Calculated properties

Interstitial Mg at the threading mixed (a+c) dislocation in AlN [P63mc] (Burgers vector 1/3⟨11-23⟩, line along [0001], glide plane (1-100), lowest core structure found, one defect per 10.0 Å of line) was studied in r2SCAN, where its d_min(Mg–X) in bulk, X = any neighboring atom, charge state +2 equals 2.01 Å and its q_Löwdin(Mg), bulk, defect charge +2 equals 1.74 e.
Within r2SCAN, Mg_Ga substitutional defect at a 90° Shockley partial with Ga core in cubic gallium antimonide (GaSb) [No. 216] (Burgers vector 1/6⟨112⟩, line along ⟨110⟩, glide plane (111), core structure: glide set, with the double-period reconstruction, one defect per 17.3 Å of line) is found to have a shortest interatomic distance to Mg at the core in charge state -1 of 2.78 Å, a net atomic charge of Mg at the dislocation core from Löwdin population analysis, charge state -1 of 1.35 e, a distance of the lowest-energy site from the dislocation core centre, charge state -1 of 3.3 Å and a ΔV/V (Voronoi) of its most favorable site in the clean core (q = -1) of 6.4 %.